DFT results

- Cs2Th(NO3)6 [P21/c]: DFT-HSE06 theoretical smallest direct gap 5.81 eV, theoretical energy gap including spin-orbit interaction 5.80 eV, theoretical lowest direct energy gap with spin–orbit effects 5.80 eV